Simulation summary

CH₃CH₂C(ads) → CH₃CHC(ads) + H(ads) on the Ru(101̄1) surface; r2SCAN+rVV10//rev-vdW-DF2 (remark: not checked against measurements); surface reaction energy ΔE, each adsorbate in its own cell -0.08 eV
bare Cu(111), surface Cu atom (bonded to 9 Cu, and to N of the adsorbate; 0.2 Å above the adsorbate-free surface's top heavy atom) beside reacted (3-dimethylaminopropyl)dimethylindium (split into C6H15InN (on Cu) and CH3 (on Cu)), coverage 1.14 per nm²; r2SCAN+rVV10 (remark: other products may be lower); min. Cu-Cu bond distance 2.51 Å; upper end of the Cu–Cu bond-length range 2.68 Å; Cu–N bond length to the adsorbate 2.22 Å
amorphous mixed oxide of indium, gallium and zinc in the atomic proportions 4:2:3, O vacancy (charge +1; the missing O was bonded to 1 In and 2 Ga; nearest metals Ga at 1.8 Å, In at 1.9 Å, Ga at 2.9 Å, In at 3.0 Å and Zn at 3.3 Å); DFT (r2SCAN) (remark: not checked against measurements; a learned potential made the glass; this form is never the stable one in HSE06); standard deviation of the complete electron paramagnetic resonance line shape from hyperfine coupling to indium, gallium and hydrogen nuclei 285.0 mT; overall ESR hyperfine broadening from In, Ga and H nuclei (standard deviation σ, single dominant nucleus excluded) 28.2 mT; spin participation ratio (as a fraction of a cell of about 170 atoms) 0.053
adsorbed AlCl₂I on Al/Co-terminated CoAl(110); rev-vdW-DF2 (remark: a pose with a barely broken bond is lower; some starts fell apart, so it may be short-lived); d_min(Al–Co), adsorbate Al to surface Co 2.31 Å; shortest Al_ads–Al_surf distance 2.98 Å; d_min(Cl–Al), adsorbate Cl to surface Al 2.75 Å; d_min(I–Co), adsorbate I to surface Co 2.62 Å; longest Al-Cl bond length in the adsorbate 2.21 Å; Al-I bond length of the adsorbed species 2.84 Å
Mo(NH)Br₂* on the Mo/N-terminated β-Mo₂N(001) surface; RPBE//rev-vdW-DF2 (remark: the same calculation in rev-vdW-DF2 missed its lab check; some starts fell apart, so it may be short-lived); formation energy taking Mo(s), HBr(g), NH₃(g) and H₂(g) as the reference states -1.98 eV
a free-standing (001) film of 2 cation layers cut from monoclinic (P21/c) ZrO2, bare; r2SCAN on r2SCAN+rVV10 geometries (remark: not checked against measurements; it may have no barrier to the lower form; only metastable); E_surf (mean of both faces) 1.81 J/m2; ΔE_tot w.r.t. the bulk P21/c phase 1514.0 meV per cation; abs. face-to-face vacuum-level offset 0.02 eV
rhombohedral yttrium oxide fluoride (space group R3̄m), In dopant on an Y site (In_Y); DD-RSH-CAM (remark: this charge state isn't settled); nearest-neighbour distance dNN of In (neighbour: O), charge +3 2.10 Å; In dopant offset from the lattice site at q = +3 0.50 Å; nearest-neighbour distance dNN of In (neighbour: O), charge +2 2.07 Å; In dopant offset from the lattice site at q = +2 0.41 Å; nearest-neighbour distance dNN of In (neighbour: O), charge 0 2.09 Å; In dopant offset from the lattice site at q = 0 0.13 Å
hexagonal ReB2 (space group P63/mmc), (11-20) top surface, current along [1-100], single crystal with fully diffuse surfaces; r2SCAN + a Boltzmann size-effect model (remark: not checked against measurements; its bulk resistivity comes from a calculation that missed its lab check); ρ_film (5 nm, 295 K) 25.8 μΩ·cm; ρ_film (10 nm, 295 K) 19.7 μΩ·cm; ρ_film (20 nm, 295 K) 16.2 μΩ·cm
2H-MoSe2 (space group P63/mmc), In on Mo's site, with the pure elements as reservoirs; hybrid DFT (HSE06) (remark: a hybrid suits this metal reservoir poorly; not checked against measurements); energy of defect formation with the Fermi level at the gap centre 4.32 eV; most stable charge state with the Fermi level at midgap -1 e; E_f(q = 0, EF = E_VBM) 4.51 eV; E_f(q = -1, EF = E_VBM) 5.03 eV; E_f(q = -2, EF = E_VBM) 6.15 eV
(Lu, Ta):Hf₀.₅Zr₀.₅O₂, antipolar orthorhombic Pbca, Lu/(all cations) = 3.12%, Ta/(all cations) = 3.12%, σ = 0, single SQS configuration, Hf₁₅Zr₁₅LuTaO₆₄; r2SCAN+rVV10; average Bader charge of Lu 2.22 e; average Bader charge of Hf 2.73 e; average Bader charge of Zr 2.69 e; average Bader charge of Ta 3.04 e; average Bader charge of O -1.35 e
gas-phase dissociative ionization e⁻ + GaCl2(dmae) → GaCl(dmae) + Cl⁺ + 2 e⁻, dmae: 2-dimethylaminoethoxo; ωB97M-V//ωB97X-D3(BJ) (remark: not checked against measurements); thermochemical threshold at 0 K 17.55 eV
GaAs (space group F-43m), P on As's site at the intrinsic stacking fault on (111), charge 0, relative to its site in the bulk; HSE06 on r2SCAN geometries (VASP) (remark: not checked against measurements); site energy at 0.4 Å from the fault center toward the anion face (hexagonal stacking) 0.006 eV; site energy ΔE in a hexagonal (h) stacking environment, 2.9 Å from the centre of the planar defect towards the cation-terminated face 0.006 eV; site energy E_site in cubic (ABC) stacking at a distance of 3.7 Å from the central plane of the fault in the anion-face direction 0.000 eV
the reaction SiH2N(CH3)2* → N(CH3)2* + SiH2* on Si-terminated CoSi2(111); harmonic transition-state theory on optB88-vdW//rev-vdW-DF2 (remark: the same calculation in rev-vdW-DF2 missed its lab check on barriers); log10(k1/s⁻¹), forward step, T = 200 °C 6.0; log10(k1/s⁻¹), forward step, T = 300 °C 7.3; log10(k1/s⁻¹), forward step, T = 400 °C 8.2; log10 of the backward rate constant in site⁻¹ s⁻¹ at 300 °C and unit coverages 9.9
amorphous SiO₂ surface with 4.1 fluorine atoms per square nanometer, etch step (*O)SiF3 + H2O(g) → *OH + SiF3(OH)(g) (H2O breaking the last Si-O back bond; once the site has reacted with 1 HF), Si site with initial Si-F bond lengths of 1.56, 1.57 and 1.57 Å and Si-O of 1.61 Å, cleavage of the 1.61 Å bond, 1.45 nm² surface cell; r2SCAN+rVV10 (remark: this method missed its lab check on barriers; one patch of a glass that a learned potential made; one site of one small amorphous model; the surface is metastable, as it has a lower form); reaction barrier measured from the adsorbed initial state 0.95 eV; transition state energy ETS referenced to the free reactants 0.59 eV; reverse barrier height measured from the adsorbed product state 1.12 eV; maximum energy increase from any state to any later state along the reaction path, counting desorption 0.95 eV
Nd2CuO4-type La₂PdO₄, r2SCAN-optimized geometry; r2SCAN+SOC (remark: it has a gap, or nearly one, in some functional, so may be no metal); ρ₀λ product along a (constant mean free path approximation) 32.7 ×10⁻¹⁶ Ω m²; resistivity–mean free path product for transport along c, constant-λ approximation 17900 ×10⁻¹⁶ Ω m²; ρλ product (constant mean free path, from the direction-averaged conductivity) 49.1 ×10⁻¹⁶ Ω m²
tantalum atom replacing aluminum at the Σ3 [11̄0](111) symmetric tilt grain boundary in RhAl of CsCl type, replacing the most tightly squeezed aluminum atom, one solute atom for every 0.61 nm²; DFT (r2SCAN) (remark: not checked against measurements); E_seg relative to a substitutional site in bulk RhAl (negative if bound) -0.43 eV
reaction cyclo[CH(Si)CHCHCHCH]* → (Cp)* + Si* on Ru/Si-terminated CsCl-type RuSi(110); optB88-vdW//rev-vdW-DF2 (remark: the same calculation in rev-vdW-DF2 missed its lab check); ETS − EIS, with the adsorbed reactant as initial state 0.53 eV
gaseous Sn(acac)2, acac: acetylacetonato; PBE0-D3(BJ); shortest centre–ligand Sn–O bond length 2.145 Å; d_max(Sn-O), center to ligand 2.272 Å; IAO atomic charge at the Sn center 0.99 e; Bader partial charge on the Sn centre 1.46 e
hydrolysis of the Ge–O bond in the GeO₂ cluster model Ge(OH)F₂-OGe(OH)₃ by H2O in aqueous solution, microsolvated by 3 additional waters, in pure water, associative channel; ωB97M-V/C-PCM//B3LYP-D4 (remark: this method missed its lab check); Gibbs free energy of the fourth intermediate (adduct) relative to the separated reactants at 25 °C 9.1 kJ mol⁻¹; relative free energy ΔG of the Ge–O bond-breaking transition state TS5 at 25 °C (separated reactants taken as zero) 9.2 kJ mol⁻¹; free energy of the product complex with respect to the isolated reactants at 25 °C 9.9 kJ mol⁻¹
4H-carborundum, Mo interstitial defect (Moᵢ), in the lowest-energy configuration along its migration path; DFT (r2SCAN) (remark: a rival form or path lies close; the supercell may bias an open shell's anisotropy; not checked against measurements); lowest principal value of the elastic dipole tensor for q = +1, EF = E_VBM (positive = expansive) 12.1 eV; second-largest principal value of the elastic dipole tensor Pij at q = +1 with the Fermi level at the valence band edge (positive sign for expansion) 26.6 eV; most positive principal value of the elastic dipole tensor for charge state +1, Fermi level pinned at the VBM (positive for an expansive defect) 26.6 eV
monolayer MoS2 under 3% of biaxial tension; r2SCAN+rVV10 (remark: a thin slab's edges, which may be those of its other face); valence band maximum relative to the vacuum level -5.96 eV; conduction band minimum relative to the vacuum level -4.88 eV
Cl-exchanged Si(110):H (one H per top Si atom) with 4.8 H per nm² converted to Cl, removal of one surface atom as SiCl4(g), 1.25 nm² slab cell; HSE06//r2SCAN+rVV10 (remark: not checked against measurements; an upper bound); minimum removal energy over the sites sampled, any ligands coming from the surface 5.10 eV
FeB-type titanium monosilicide (space group Pnma); RPBE + Boltzmann transport (remark: the same calculation in r2SCAN missed its lab check); electron mean free path λ along a at 295 K, from the ρλ product and the phonon-limited resistivity 14.1 nm; electron mean free path in the b direction at 295 K, as the ρλ product over the electron-phonon resistivity 13.4 nm; electron mean free path λ along c at 295 K, from the ρλ product and the phonon-limited resistivity 14.4 nm; current-weighted average electronic mean free path in the a direction at 295 K 15.0 nm; λe along b (current-weighted, T = 295 K) 14.2 nm; current-weighted electron MFP along c at 295 K 15.3 nm
wurtzite Al₀.₆₇Sc₀.₃₃N doped with 8.33% B on the cation sites, (0001) epitaxial film, +2% biaxial strain, alloy modeled by one Al₂₈Sc₁₆B₄N₄₈ SQS; r2SCAN+rVV10; average effective coordination number of N 3.2; mean bond distance of N to its bonded neighbours 1.858 Å
the gas-phase oxidative addition RhH(CO)3 + HI → RhH2I(CO)3; transition-state theory with Eckart tunneling on ωB97M-V//ωB97X-D3(BJ) (remark: this method missed its lab check on rates; part of the path wasn't followed, so the barrier may be higher; overstated, as the saddle lies below the reactants; may be far slower at low pressure); common logarithm of the high-pressure limiting rate coefficient in cm³ molecule⁻¹ s⁻¹ at 100 °C -11.9; common logarithm of the high-pressure limiting rate coefficient in cm³ molecule⁻¹ s⁻¹ at 200 °C -12.2; common logarithm of the high-pressure limiting rate coefficient in cm³ molecule⁻¹ s⁻¹ at 300 °C -12.4; common logarithm of the high-pressure limiting rate coefficient in cm³ molecule⁻¹ s⁻¹ at 400 °C -12.5
cyclo[CH₂CH₂CH₂CH₂CH₂]* → cyclo[CH₂CH₂CH₂CH₂CH]* + H* on W(110); harmonic transition-state theory on RPBE//rev-vdW-DF2 (remark: the reactant is unbound in this method, so this means little); log10(k1/s⁻¹), forward step, T = 200 °C 5.7; log10(k1/s⁻¹), forward step, T = 300 °C 6.8; log10(k1/s⁻¹), forward step, T = 400 °C 7.7
one extra H2O molecule (intact or dissociated into two OH groups) in amorphous In-Ga-Zn-O (In:Ga:Zn = 3:1:2), mean over sites beside voids, Fermi level at the conduction band minimum, against water vapour; hybrid DFT (HSE06) (remark: a learned potential made the glass; not checked against measurements, and a related check on crystals missed; without dispersion); formation energy (charge 0, as two hydroxyls) -0.96 eV; formation energy (charge 0, as a whole molecule) -0.30 eV
amorphous In-Zn oxide (In:Zn = 1:1), H atom (of a hydroxyl; nearest O at 0.979 and 2.26 Å; its O has In at 2.27 Å (which has 6 O), In at 2.31 Å (5 O), In at 2.41 Å (5 O)) at interstitial H (charge -1; as a hydroxyl; nearest metals In at 2.6 Å, In at 2.7 Å, In at 2.7 Å, Zn at 2.9 Å and Zn at 3.1 Å); HSE06 on r2SCAN geometries (remark: such values missed their lab check, which had only other elements; a learned potential made the glass; metals trap two of the electrons, and in HSE06 such forms are almost never as stable as charge +1; includes a lasting rearrangement of the glass); ²H quadrupole coupling constant C_Q 0.264 MHz; quadrupolar asymmetry parameter ηQ 0.05
Hf(MeCp)(NH3) adsorbed on Hf/N-terminated HfN(100); optB88-vdW//rev-vdW-DF2 (remark: the same calculation in rev-vdW-DF2 missed its lab check; the program warned about an electronic state); formation energy taking Hf(s), CH₄(g), NH₃(g) and H₂(g) as the reference states 4.68 eV
gas-phase ion-pair formation e⁻ + AlH2(nPr) → AlH2⁻ + nPr⁺ (rearranged) + e⁻; r2SCAN-D4//ωB97X-D3(BJ) (remark: not checked against measurements); thermochemical threshold at 0 K 9.29 eV
gas-phase dissociative electron attachment e⁻ + GeMe(OH)3 → Ge(OH)3 + CH3⁻; ωB97M-V//ωB97X-D3(BJ) (remark: not checked against measurements); thermochemical threshold at 0 K 3.42 eV
single gas-phase pair of neutral Ni and Mo atoms, lowest state found, referenced to the free atoms; scalar-relativistic LDA (remark: not checked against measurements); V(r = 1.2 Å) 35.85 eV; V(r = 1.3 Å) 19.96 eV; V(r = 1.4 Å) 10.29 eV; V(r = 1.5 Å) 4.439 eV; V(r = 1.6 Å) 0.927 eV; V(r = 1.8 Å) -2.322 eV